According to r2SCAN, the H$_\text{i}$–Na$_\text{Zn}$ pair in cubic ZnS (charge 0, C3v symmetry, atom: the defect's H, with 1 S as neighbours) has an Einstein wavenumber ν̃_E in the stiffest direction with the remaining atoms held fixed of 2585 cm⁻¹, a ν̃_E (intermediate-stiffness axis, all other atoms fixed) of 501 cm⁻¹ and a single-atom vibrational frequency in the softest direction with all other atoms frozen of 497 cm⁻¹. At the HSE06 at r2SCAN's lattice level, C on O's site next to P on Si's site in alpha-quartz SiO2 (space group P3221) (charge +1, C1 symmetry, atom: the defect's C, with 1 P and 1 Si as neighbours) shows an Einstein wavenumber ν̃_E in the stiffest direction with the remaining atoms held fixed of 1037 cm⁻¹. At the r2SCAN level, the S$_\text{O}$–In$_\text{Hf}$ pair in baddeleyite-type HfO$_2$ (charge +3, at a 4-fold site of O, C1 symmetry, atom: the defect's S, with 2 O, 1 In and 2 Hf as neighbours) shows an Einstein wavenumber ν̃_E in the stiffest direction with the remaining atoms held fixed of 543 cm⁻¹, a ν̃_E (intermediate-stiffness axis, all other atoms fixed) of 500 cm⁻¹ and a single-atom vibrational frequency in the softest direction with all other atoms frozen of 327 cm⁻¹. At the PBEsol at r2SCAN's lattice level, the V$_\text{O}$–F$_\text{O}$ pair in zircon-type HfSiO$_4$ (charge +1, C1 symmetry, atom: the defect's F, with 1 Si and 2 Hf as neighbours) shows an Einstein wavenumber ν̃_E in the stiffest direction with the remaining atoms held fixed of 446 cm⁻¹. At the r2SCAN level, the H$_\text{i}$–C$_\text{Si}$ pair in diamond cubic Si (space group Fd-3m) (charge 0, C3v symmetry, atom: the defect's C, with 1 H and 3 Si as neighbours) shows an Einstein wavenumber ν̃_E in the stiffest direction with the remaining atoms held fixed of 835 cm⁻¹, a ν̃_E (intermediate-stiffness axis, all other atoms fixed) of 618 cm⁻¹ and a single-atom vibrational frequency in the softest direction with all other atoms frozen of 611 cm⁻¹. At the r2SCAN level, the N$_\text{O}$–Li$_\text{Ga}$ pair in β-Ga$_2$O$_3$ (charge 0, at a 6-fold site of Ga and a 3-fold site of O, C1 symmetry, atom: the defect's Li, with 5 O as neighbours) shows an Einstein wavenumber ν̃_E in the stiffest direction with the remaining atoms held fixed of 473 cm⁻¹, a ν̃_E (intermediate-stiffness axis, all other atoms fixed) of 410 cm⁻¹ and a single-atom vibrational frequency in the softest direction with all other atoms frozen of 343 cm⁻¹. According to r2SCAN, N on O's site next to a vacancy of Al in alpha-Al2O3 (space group R-3c) (charge +4, C1 symmetry, atom: the defect's N, with 3 O as neighbours) has an Einstein wavenumber ν̃_E in the stiffest direction with the remaining atoms held fixed of 1316 cm⁻¹, a ν̃_E (intermediate-stiffness axis, all other atoms fixed) of 1041 cm⁻¹ and a single-atom vibrational frequency in the softest direction with all other atoms frozen of 546 cm⁻¹. According to r2SCAN, the Cl$_\text{C}$–B$_\text{Si}$ pair in 4H-SiC (4H polytype, charge 0, C1 symmetry, atom: the defect's B, with 3 C as neighbours) has an Einstein wavenumber ν̃_E in the stiffest direction with the remaining atoms held fixed of 747 cm⁻¹, a ν̃_E (intermediate-stiffness axis, all other atoms fixed) of 725 cm⁻¹ and a single-atom vibrational frequency in the softest direction with all other atoms frozen of 544 cm⁻¹. At the r2SCAN level, the O$_\text{N}$–C$_\text{Si}$ pair in β-Si$_3$N$_4$ (charge -1, C1 symmetry, atom: the defect's O, with 2 Si as neighbours) shows an Einstein wavenumber ν̃_E in the stiffest direction with the remaining atoms held fixed of 924 cm⁻¹, a ν̃_E (intermediate-stiffness axis, all other atoms fixed) of 501 cm⁻¹ and a single-atom vibrational frequency in the softest direction with all other atoms frozen of 319 cm⁻¹. According to r2SCAN, the C$_\text{O}$–C$_\text{O}$ pair in monoclinic ZrO$_2$ (space group P2$_1$/c) (charge +4, at a 3-fold site of O, C1 symmetry, atom: the other of the defect's two C, with 1 C, 2 O and 3 Zr as neighbours) has an Einstein wavenumber ν̃_E in the stiffest direction with the remaining atoms held fixed of 1219 cm⁻¹, a ν̃_E (intermediate-stiffness axis, all other atoms fixed) of 925 cm⁻¹ and a single-atom vibrational frequency in the softest direction with all other atoms frozen of 679 cm⁻¹. At the r2SCAN level, Mg on Zn's site next to interstitial H in wurtzite ZnO (space group P63mc) (charge +1, Cs symmetry, atom: the defect's H, with 1 O as neighbours) shows an Einstein wavenumber ν̃_E in the stiffest direction with the remaining atoms held fixed of 3587 cm⁻¹, a ν̃_E (intermediate-stiffness axis, all other atoms fixed) of 610 cm⁻¹ and a single-atom vibrational frequency in the softest direction with all other atoms frozen of 593 cm⁻¹. At the r2SCAN level, B on Al's site next to interstitial H in wurtzite AlN (space group P63mc) (charge -1, Cs symmetry, atom: the defect's B, with 1 H and 3 N as neighbours) shows an Einstein wavenumber ν̃_E in the stiffest direction with the remaining atoms held fixed of 854 cm⁻¹, a ν̃_E (intermediate-stiffness axis, all other atoms fixed) of 656 cm⁻¹ and a single-atom vibrational frequency in the softest direction with all other atoms frozen of 652 cm⁻¹. At the r2SCAN level, the H$_\text{i}$–H$_\text{i}$ pair in 2H-WSe$_2$ (2H polytype, at the measured lattice, charge 0, Ci but nearly C2h symmetry, atom: one of the defect's two H, with 1 H as neighbours) shows an Einstein wavenumber ν̃_E in the stiffest direction with the remaining atoms held fixed of 2973 cm⁻¹, a ν̃_E (intermediate-stiffness axis, all other atoms fixed) of 569 cm⁻¹ and a single-atom vibrational frequency in the softest direction with all other atoms frozen of 442 cm⁻¹. According to r2SCAN, O$_\text{N}$ in sinoite (Si$_2$N$_2$O) (charge +1, C1 symmetry, atom: the defect's O, with 3 Si as neighbours) has an Einstein wavenumber ν̃_E in the stiffest direction with the remaining atoms held fixed of 655 cm⁻¹, a ν̃_E (intermediate-stiffness axis, all other atoms fixed) of 628 cm⁻¹ and a single-atom vibrational frequency in the softest direction with all other atoms frozen of 382 cm⁻¹. At the r2SCAN level, Si$_\text{i}$ in zinc-blende SiGe (space group F-43m) (an ordered alloy, charge +2, Td symmetry, atom: the defect's Si, with 4 Si and 6 Ge as neighbours) (remark: further local modes may be missing) shows an Einstein wavenumber ν̃_E in the stiffest direction with the remaining atoms held fixed of 235 cm⁻¹, a ν̃_E (intermediate-stiffness axis, all other atoms fixed) of 234 cm⁻¹ and a single-atom vibrational frequency in the softest direction with all other atoms frozen of 233 cm⁻¹. At the r2SCAN level, S$_\text{Ge}$ in α-Ge (at the measured lattice, charge +2, Td symmetry, atom: the defect's S, with 4 Ge as neighbours) shows an Einstein wavenumber ν̃_E in the stiffest direction with the remaining atoms held fixed of 215 cm⁻¹, a ν̃_E (intermediate-stiffness axis, all other atoms fixed) of 215 cm⁻¹, a single-atom vibrational frequency in the softest direction with all other atoms frozen of 214 cm⁻¹ and an ω$_E$ (stiffest axis, all other atoms clamped, 64-site cell, 1 k-point) of 221 cm⁻¹. At the r2SCAN level, the H$_\text{i}$–Li$_\text{Ga}$ pair in alpha-GaN (charge -1, C3v symmetry, atom: the defect's Li, with 1 H, 3 N and 3 Ga as neighbours) shows an Einstein wavenumber ν̃_E in the stiffest direction with the remaining atoms held fixed of 580 cm⁻¹, a ν̃_E (intermediate-stiffness axis, all other atoms fixed) of 574 cm⁻¹ and a single-atom vibrational frequency in the softest direction with all other atoms frozen of 388 cm⁻¹. According to r2SCAN, the H$_\text{i}$–H$_\text{i}$ pair in hafnium zirconium oxide HfZrO$_4$ (space group Pc) (polar orthorhombic phase, Hf and Zr in alternate (001) planes, charge 0, C1 symmetry, atom: one of the defect's two H, with 1 H, 1 Zr and 2 Hf as neighbours) has an Einstein wavenumber ν̃_E in the stiffest direction with the remaining atoms held fixed of 3008 cm⁻¹, a ν̃_E (intermediate-stiffness axis, all other atoms fixed) of 927 cm⁻¹ and a single-atom vibrational frequency in the softest direction with all other atoms frozen of 576 cm⁻¹. According to r2SCAN, a vacancy of N next to interstitial H in h-BN (space group P63/mmc) (at the measured lattice, charge -1, C1 but nearly Cs symmetry, atom: the defect's H, with 1 B as neighbours) has an Einstein wavenumber ν̃_E in the stiffest direction with the remaining atoms held fixed of 2662 cm⁻¹, a ν̃_E (intermediate-stiffness axis, all other atoms fixed) of 1062 cm⁻¹ and a single-atom vibrational frequency in the softest direction with all other atoms frozen of 911 cm⁻¹.